Calculated properties

With r²SCAN+rVV10, we obtain for KInZr2O6 (R-3) a net moment of 0.0 μB per atom.

With r²SCAN+rVV10, we obtain for Fr₂PdBr₂Cl₂ (Cmce, #64) a net moment of 0.0 μB per atom.

With r²SCAN, we obtain for U₉C₃P₂S₄ (P3̄m1, #164) (remark: the magnetic order is undecided) a net moment of 0.7 μB per atom.

With r²SCAN+rVV10, we obtain for Ba2PI2 (C2/m) a net moment of 0.0 μB per atom.

With r²SCAN+rVV10, we obtain for KCoCl₃ (C2/c, #15) a net moment of 0.0 μB per atom.

Calculations on Li₅Al₂Cr₃O₁₀ (P1̄, #2) with GGA-PBE yield a net moment of 0.1 μB per atom.

With r²SCAN+rVV10, we obtain for Sb₂S₃ (R3̄m, #166) a net moment of 0.0 μB per atom.

Calculations on Nb4NiB5 (Cmcm) with GGA-PBE yield a net moment of 0.0 μB per atom.

With r²SCAN+U+rVV10, we obtain for Na3Mn2FeO6 (C2/m) a net moment of 0.0 μB per atom.

With r²SCAN+rVV10, we obtain for Ga(OH)F2 (Ima2) a net moment of 0.0 μB per atom.

With r²SCAN+rVV10, we obtain for TlCuZrS₃ (Cmcm, #63) a net moment of 0.0 μB per atom.

With GGA-PBE, we obtain for Be₄SiN₄ (Pm, #6) a net moment of 0.0 μB per atom.

With r²SCANh, we obtain for RaTiO3 (R-3) a net moment of 0.0 μB per atom.

With r²SCAN+D4, we obtain for AlPNCl₅ (P1̄, #2) a net moment of 0.0 μB per atom.

Calculations on Li2BaTiSe4 (Fddd) with GGA-PBE yield a net moment of 0.0 μB per atom.

Calculations on K2Pd3S4 (Fddd) with r²SCAN yield a net moment of 0.0 μB per atom.

With r²SCAN, we obtain for CePoO₄ (P4/mmm, #123) a net moment of 0.0 μB per atom.

Calculations on IrCu3Al6 (P3m1) with r²SCAN yield a net moment of 0.0 μB per atom.

With r²SCAN+rVV10, we obtain for KPbO₂ (R3̄m, #166) (remark: the magnetic order is undecided) a net moment of 0.1 μB per atom.

With GGA-PBEsol, we obtain for Mg₃Au (I4/mmm, #139) a net moment of 0.0 μB per atom.

With r²SCAN, we obtain for Zn2GaPN4 (I-42m) a net moment of 0.0 μB per atom.

Calculations on NaFe₄Sb₁₂ (Im3̄, #204) with r²SCAN yield a net moment of 0.0 μB per atom.

Calculations on SrPbTi₂O₆ (R3m, #160) with r²SCAN yield a net moment of 0.0 μB per atom.

With GGA-PBE, we obtain for NaEu₃GdS₅ (Cm, #8) a net moment of 1.4 μB per atom.

With r²SCAN+rVV10, we obtain for LiCoN (Pnma, #62) a net moment of 0.0 μB per atom.

Calculations on FeWN₂ (P6₃/mmc, #194) with r²SCAN+rVV10 yield a net moment of 1.0 μB per atom.

Calculations on Rb2AgInBr6 (Pmc21) with r²SCAN+rVV10 yield a net moment of 0.0 μB per atom.

Calculations on TmCu₄In (F4̄3m, #216) with GGA-PBE (remark: 4f moments left out) yield a net moment of 0.0 μB per atom.

With r²SCAN+U+rVV10, we obtain for FeWCl₆ (C2/c, #15) a net moment of 0.0 μB per atom.

With HSE, we obtain for AgAuSe (Imma, #74) a net moment of 0.0 μB per atom.

As measured, Mn2SnO4 (inverse spinel, Fd-3m) has a saturation moment per atom of 0.0529 μB (low temperature, canted spins). With r²SCAN+U, we obtain for Mn₂SnO₄ (Cmmm, #65) a net moment of 0.0 μB per atom.

With r²SCAN, we obtain for LaAu₂Si₂ (I4/mmm, #139) a net moment of 0.0 μB per atom.